Simulation summary

Task: estimate the PBEsol at r2SCAN's lattice result for N on O's site next to N on O's site in InGaZnO4 (P2/m) (Ga and Zn ordered in rows, charge +2, C1 symmetry, local vibrational mode: the only one, mainly a stretch of N-N) (remark: its lab check passed, but had no case like this; the ground state's spin is unsure).
Answer: vibrational frequency in the harmonic approximation 1341 cm^-1